At the a learned potential, on slabs that it relaxed and DFT didn't level, Sr5Au2O8 (space group I4/mmm) shows a weighted surface energy ⟨γ⟩ from the Wulff construction (slabs optimised with an ML potential, not with DFT) of 1.03 J/m2, an area fraction of the dominant facet family in the Wulff shape (MLIP-relaxed slabs, no DFT relaxation) of 78 %, an equilibrium morphology flatness from MLFF-optimised slabs without DFT re-optimisation of 1.5, an elongation of the Wulff polyhedron based on surface slabs relaxed by a machine-learned force field instead of DFT of 1 and an ECS sphericity from MLFF-relaxed slabs without DFT relaxation of 0.88.

At the a learned potential, on slabs that it relaxed and DFT didn't level, Dy3GaO6 (space group Cmc21, orthorhombic) shows a weighted surface energy ⟨γ⟩ from the Wulff construction (slabs optimised with an ML potential, not with DFT) of 1.28 J/m2, an area fraction of the dominant facet family in the Wulff shape (MLIP-relaxed slabs, no DFT relaxation) of 45 %, an equilibrium morphology flatness from MLFF-optimised slabs without DFT re-optimisation of 1.16, an elongation of the Wulff polyhedron based on surface slabs relaxed by a machine-learned force field instead of DFT of 1.2 and an ECS sphericity from MLFF-relaxed slabs without DFT relaxation of 0.91.

According to a learned potential, on slabs that it relaxed and DFT didn't, yavapaiite-type BaGe(PO4)2 (space group C2/m, monoclinic) has a weighted surface energy ⟨γ⟩ from the Wulff construction (slabs optimised with an ML potential, not with DFT) of 0.87 J/m2, an area fraction of the dominant facet family in the Wulff shape (MLIP-relaxed slabs, no DFT relaxation) of 56 %, an equilibrium morphology flatness from MLFF-optimised slabs without DFT re-optimisation of 1.31, an elongation of the Wulff polyhedron based on surface slabs relaxed by a machine-learned force field instead of DFT of 1.09 and an ECS sphericity from MLFF-relaxed slabs without DFT relaxation of 0.859.

According to a learned potential, on slabs that it relaxed and DFT didn't, stannite Cu2HgSiTe4 (space group I-42m) (face: (0 0 1)) has a weighted surface energy ⟨γ⟩ from the Wulff construction (slabs optimised with an ML potential, not with DFT) of 0.49 J/m2, an area fraction of the dominant facet family in the Wulff shape (MLIP-relaxed slabs, no DFT relaxation) of 38 %, an equilibrium morphology flatness from MLFF-optimised slabs without DFT re-optimisation of 1.23, an elongation of the Wulff polyhedron based on surface slabs relaxed by a machine-learned force field instead of DFT of 1, an ECS sphericity from MLFF-relaxed slabs without DFT relaxation of 0.94 and a Wulff area fraction of {001} from slabs relaxed with a machine-learned potential and not with DFT of 18 %.

According to a learned potential, on slabs that it relaxed and DFT didn't, monoclinic SrAl2O4 has a weighted surface energy ⟨γ⟩ from the Wulff construction (slabs optimised with an ML potential, not with DFT) of 1.58 J/m2, an area fraction of the dominant facet family in the Wulff shape (MLIP-relaxed slabs, no DFT relaxation) of 20 %, an equilibrium morphology flatness from MLFF-optimised slabs without DFT re-optimisation of 1.12, an elongation of the Wulff polyhedron based on surface slabs relaxed by a machine-learned force field instead of DFT of 1.01 and an ECS sphericity from MLFF-relaxed slabs without DFT relaxation of 0.949.

According to a learned potential, on slabs that it relaxed and DFT didn't, W2Si (space group I4/mcm) (face: (1 1 0)) has a weighted surface energy ⟨γ⟩ from the Wulff construction (slabs optimised with an ML potential, not with DFT) of 3.01 J/m2, an area fraction of the dominant facet family in the Wulff shape (MLIP-relaxed slabs, no DFT relaxation) of 61.6 %, an equilibrium morphology flatness from MLFF-optimised slabs without DFT re-optimisation of 1.06, an elongation of the Wulff polyhedron based on surface slabs relaxed by a machine-learned force field instead of DFT of 1, an ECS sphericity from MLFF-relaxed slabs without DFT relaxation of 0.96 and a Wulff area fraction of {110} from slabs relaxed with a machine-learned potential and not with DFT of 1 %.

According to a learned potential, on slabs that it relaxed and DFT didn't, C2/c clinoferrosilite (FeSiO3) has a weighted surface energy ⟨γ⟩ from the Wulff construction (slabs optimised with an ML potential, not with DFT) of 1.06 J/m2, an area fraction of the dominant facet family in the Wulff shape (MLIP-relaxed slabs, no DFT relaxation) of 41 %, an equilibrium morphology flatness from MLFF-optimised slabs without DFT re-optimisation of 1.09, an elongation of the Wulff polyhedron based on surface slabs relaxed by a machine-learned force field instead of DFT of 1.426 and an ECS sphericity from MLFF-relaxed slabs without DFT relaxation of 0.90.